DFT results

non-crystalline In–Ga–Zn oxide with [In]:[Ga]:[Zn] = 2:3:1, O atom (bonded to 1 In and 2 Ga; 3.61 Å from the defect) at interstitial H (charge -1; as a hydroxyl; nearest metals Ga at 2.4 Å, Zn at 2.6 Å, In at 2.8 Å, Ga at 3.0 Å and Ga at 3.1 Å) | r2SCAN meta-GGA (remark: such values missed their lab check; a learned potential made the glass; metals trap two of the electrons, and in HSE06 such forms are almost never as stable as charge +1; includes a lasting rearrangement of the glass) | electric quadrupole coupling constant C_Q of the O-17 nucleus: 4.46 MHz | η (EFG): 0.22
alpha-GaN, Ga-site B paired with N-site As, charge +2 | r2SCAN meta-GGA (remark: such values missed their lab check, which had only other elements) | Ga 2p XPS binding energy shift from the pristine host (initial-state approximation, one atom 2.9 Å away from the defect center): 1.22 eV | gallium 2p initial-state chemical shift in binding energy, referenced to the perfect lattice and averaged over the 2 atoms in the lower-valued of 2 distinct sets lying 3.0 Å from the centre of the defect: 0.82 eV | initial-state Ga 2p core-level shift (CLS, binding-energy scale) from pristine bulk for one atom in the shell 3.0 Å from the defect center, higher in value of the shell's 2 site classes: 0.99 eV | Ga 2p binding-energy shift from the defect-free crystal in the initial-state approximation (average of 2 atoms 3.1 Å from the defect center): 1.00 eV | initial-state Ga 2p ΔBE referenced to the defect-free host (1 atom, distance to defect center 3.2 Å, algebraic minimum over 2 nonequivalent sites at that distance): 0.79 eV | initial-state Ga 2p core-level shift (CLS, binding-energy scale) from pristine bulk for one atom in the shell 3.2 Å from the defect center, higher in value of the shell's 2 site classes: 0.85 eV
reaction CH₃CH* → CH₃* + CH* on Al/Cu-terminated η2-CuAl(001) (axes b < c < a) | rev-vdW-DF2 (remark: this method missed its lab check) | activation barrier relative to the adsorbed reactant: 2.06 eV
rutile TiO2 with 1 Mg for Ti and 2 Sb for Ti in 16 formula units, lowest arrangement found, stress-free, space group Cm | r2SCAN+rVV10 (remark: not checked against measurements; the rutile cell can't hold a distortion that may lower it; its symmetry isn't settled) | maximum atomic displacement of O relative to its ideal position: 0.08 angstrom
Ir_Ti in TiSi₂(131) (C54 phase, Si/Ti termination, site depth 4.6 Å), axes a < b < c | r2SCAN+rVV10 on rescaled rev-vdW-DF2 geometries (remark: the same calculation in rev-vdW-DF2 missed its lab check on pure metals) | substitution energy of Ir for Ti relative to bulk Ir and bulk Ti: 0.47 eV
indium gallium oxide (amorphous, 1 In per 2 Ga), In atom (neighbours O at 2.02, 2.13, 2.14, 2.16, 2.19 and 2.50 Å; nearest metal Ga at 3.13 Å), defect-free, quenched sample 7 | LAK ΔSCF on r2SCAN geometries (remark: not checked against measurements; a learned potential made the glass) | core-electron binding energy shift ΔCEBE of In 3d from the In mean in the defect-free film: -0.41 eV
gallium zinc oxide (amorphous, 1 Ga per 5 Zn), Zn atom (bonded to 4 O; 3.06 Å from the defect) at interstitial H (charge +1; as a hydroxyl; nearest metals Zn at 2.6 Å, Zn at 2.6 Å, Zn at 2.7 Å, Zn at 3.1 Å and Ga at 3.4 Å) | r2SCAN meta-GGA (remark: not checked against measurements; a learned potential made the glass; includes a lasting rearrangement of the glass; without the cell's charged background, about 0.2 eV higher per unit of positive charge; with the core hole its sign may differ) | initial-state zinc 1s core-electron binding energy minus its mean value in the film without defects: -0.38 eV | Zn 1s binding energy shift in the initial-state approximation, relative to the same atom without the defect: 0.07 eV
rutile SnO2 (P42/mnm), F on O's site next to Ga on Sn's site, in its lowest form at each charge | HSE06 hybrid DFT (remark: the supercell may bias an open shell's anisotropy; not checked against measurements) | Fermi level above E_V at which the stable charge state changes between +1 and 0, for a hydrostatic volume change of -1.5%: 0.355 eV | Fermi level above E_V at which the stable charge state changes between +1 and 0, for a hydrostatic volume change of +1.5%: 0.407 eV | Fermi level above E_V at which the stable charge state changes between +1 and 0, with -2% biaxial strain in the (001) plane: 0.360 eV | Fermi level above E_V at which the stable charge state changes between +1 and 0, with +2% biaxial strain in the (001) plane: 0.408 eV | Fermi level above E_V at which the stable charge state changes between +1 and 0, at -1% strain under uniaxial stress along [100]: 0.382 eV | Fermi level above E_V at which the stable charge state changes between +1 and 0, at +1% strain under uniaxial stress along [100]: 0.386 eV
reaction Rh(MeCp)(chd)* → Rh(cyclo[C(CH2)CHCHCHCH])(chd)* + H* on Rh(211) precovered with 7.9 O per nm², 1.78 nm² cell, chd: 1,3-cyclohexadiene | harmonic transition-state theory on rev-vdW-DF2 (remark: this method missed its lab check on clean surfaces' barriers; the layer rearranges into a higher form than its reference, and a lower one may exist; an adsorbate's ring lies on the surface, and has nearly left its metal; may be too fast, as any rise to the separated fragments isn't counted) | decadic logarithm of the forward rate coefficient in s⁻¹ at 200 °C: 7.2 | decadic logarithm of the forward rate coefficient in s⁻¹ at 300 °C: 8.2 | decadic logarithm of the forward rate coefficient in s⁻¹ at 400 °C: 8.9
HfO₂, primary O recoil, monoclinic baddeleyite structure, axes a < b < c, β = 99°, bonded to 3 Hf, 192-atom cell at 0 K, kicked about 3° off [010], 40° from pointing at a bonded neighbour, on a line that passes 1.2 Å from the O atom 2.5 Å ahead, one trajectory after a recoil of 22.6 eV | r2SCAN meta-GGA (remark: not checked against measurements) | excess potential energy ΔE_pot over the pristine lattice at the trajectory's highest-energy snapshot: 15.69 eV
α-Al₂O₃ (No. 167), Al-site La, net spin 1 μB at charge +1 and 0 μB at charge 0 | HSE06 hybrid DFT (remark: such values missed their lab check) | PL FWHM (0 K, electron capture, initial charge +1): 0.82 eV
reaction AlCl* → Al* + Cl* on Al/Rh-terminated RhAl(110) precovered with 5.9 Cl per nm², 1.01 nm² cell | harmonic transition-state theory on optB88-vdW//rev-vdW-DF2 (remark: the same calculation in rev-vdW-DF2 missed its lab check on clean surfaces' barriers; any barrier to entering the layer is left out; only an estimate, as no saddle converged) | log10 of the reactive uptake coefficient at 300 °C, excluding site blocking by the layer: 0.0
SiC (No. 216), B_Si at the perfect screw dislocation, Burgers vector 1/2⟨110⟩, line along ⟨110⟩, core structure: glide set, reconstructed with a double period, one defect per 12.3 Å of line | HSE06 on r2SCAN geometries (remark: the same calculation in r2SCAN missed its lab check in Si) | dislocation binding energy with the Fermi level at the middle of the band gap, positive if attractive, defect charge -1 in the bulk and +1 at the dislocation core: 1.64 eV | segregation energy to the dislocation for charge state +1, sign chosen so that positive means attraction: 3.66 eV | segregation energy to the dislocation for charge state 0, sign chosen so that positive means attraction: 1.86 eV | segregation energy to the dislocation for charge state -1, sign chosen so that positive means attraction: 0.38 eV
RuAl (No. 221), kink in a step parallel to the [11̄1] direction on the (110) facet, unreconstructed, from the vicinal (6 5 -2) surface with kinks 8.6 Å apart and terraces 8.0 Å wide, the sort of kink that has 0.5 more Al atoms than the crystal and its terraces would have | GGA-PBEsol (remark: may include a rearrangement that the flat terrace's cell can't make) | drop in kink creation energy on geometry optimisation: -43 meV
indium zinc oxide (amorphous, 5 In per 1 Zn), O atom (bonded to 3 In and 1 Zn at 1.94 to 2.52 Å), defect-free, quenched sample 6 | r2SCAN with semicore states (remark: such values missed their lab check; a learned potential made the glass) | electric quadrupole coupling constant C_Q of the O-17 nucleus: 1.98 MHz
4-layer InSe with AbbA CaaC BccB CbbC stacking, sites lettered from the bottom, anions in capitals | optB86b-vdW (remark: not checked against measurements; sensitive to the choice of valence shells) | E_b per interface: 18.72 meV Å⁻²
the gas-phase protolysis MoH2Cp2 + CH3CH(CH3)OH → MoH(CH3CH(CH3)O)Cp2 + H2 | transition-state theory with Eckart tunneling on ωB97M-V//ωB97X-D3(BJ) (remark: this method missed its lab check on rates) | log10(k_∞/cm³ molecule⁻¹ s⁻¹) at 100 °C: -47.0 | log10(k_∞/cm³ molecule⁻¹ s⁻¹) at 200 °C: -40.3 | log10(k_∞/cm³ molecule⁻¹ s⁻¹) at 300 °C: -35.9 | log10(k_∞/cm³ molecule⁻¹ s⁻¹) at 400 °C: -32.8
the gas-phase dissociative ionization e⁻ + PMe2(NEtMe) → PMe2 + NEtMe⁺ (rearranged) + 2 e⁻ | PBE0-D3(BJ)//ωB97X-D3(BJ) (remark: not checked against measurements) | 0 K thermochemical limit for the reaction: 8.05 eV
fourth transition state in the aqueous cleavage of the Ge-N bond of GeF3-NHGe(OH)3 (a cluster model of the oxidised surface of a nitride of Ge) by acid hydrolysis with H3O⁺, 3 further explicit waters, etchant at 1 mol/L, associative path; at this point: Ge-O forms | ωB97M-V/SMD//B3LYP-D4 | Wiberg bond order (WBO) of the germanium–nitrogen bond to the leaving group: 0.50 | partial charge on the central Ge from IAO population analysis: 1.86 e | IAO atomic charge on the departing N atom: -0.89 e | Wiberg bond index (WBI) for the incipient Ge–O bond: 0.05
the reaction AlCl2F* → AlCl2* + F* on Al/Ir-terminated IrAl(110) precovered with 11.7 F per nm², 1.02 nm² cell | rev-vdW-DF2 (remark: this method missed its lab check on clean surfaces' barriers; the layer has a lower arrangement that the search missed; the surface itself rearranges; the layer rearranges into a higher form than its reference, and a lower one may exist; may include a further rebuilding of the surface; any barrier to entering the layer is left out; only an estimate, as no saddle converged) | E_TS relative to the gas-phase reactant: -0.12 eV
gallium zinc oxide (amorphous, 1 Ga per 1 Zn), O atom (bonded to 1 Ga and 2 Zn; 3.44 Å from the defect) at an O vacancy with one H 3.9 Å away (charge -1; as H on metal; the missing O was bonded to 3 Ga; the metals nearest to the vacant site are Ga at 1.3 Å, Ga at 1.5 Å, Zn at 1.8 Å, Zn at 3.2 Å and Zn at 3.3 Å) | r2SCAN meta-GGA (remark: such values missed their lab check; a learned potential made the glass; metals trap two of the electrons) | electric quadrupole coupling constant C_Q of the O-17 nucleus: 5.06 MHz | η (EFG): 0.58
gas-phase dissociative ionization e⁻ + TiH(iPr)3 → TiH(iPr)2 + iPr⁺ + 2 e⁻ | ωB97M-V//ωB97X-D3(BJ) (remark: not checked against measurements) | 0 K thermochemical limit for the reaction: 9.49 eV
cleavage of the Zr–O bond by H₃PO₄ in water for the Zr(OH)₃-OZr(OH)₃ cluster model of ZrO₂, 1 further explicit water, etchant at 1 mol/L, a path on which the metal first binds the new group | r2SCAN-D4/SMD//B3LYP-D4 (remark: this method missed its lab check; the change with temperature is unreliable; the metal has fewer neighbors than in many solids, so may react far more easily than its film; the metal may hold too few waters; ωB97M-V's barriers on metals are below measured ones; forms with a further bridge, which can be much lower, were left out) | base-10 logarithm of the per-bond Eyring rate in s⁻¹ at 80 °C and an etchant concentration of 1 mol L⁻¹: 4.6 | base-10 logarithm of the per-bond Eyring rate in s⁻¹ at 160 °C and an etchant concentration of 1 mol L⁻¹: 5.7
Cl/Si(100)-(2×1) with Cl-Si-Si-Cl dimers, etch step (*Si)2(*SiCl)SiCl + CF3(g) → (*Si)(*SiCl)SiCl(CF3) + *Si• (CF3• breaking the Si-Si back bond), 1.18 nm² cell | r2SCAN+rVV10 (remark: this method missed its lab check on barriers; a higher saddle may lie on the way; a lower path may exist; semilocal DFT tends to lower or remove radicals' barriers) | activation energy E_a with respect to the adsorbed reactant state: 0.87 eV | energy of the transition state with respect to the infinitely separated reactants: 0.72 eV | backward activation energy E_a,b: 0.83 eV | overall energy barrier (largest rise from any state to a later one): 0.87 eV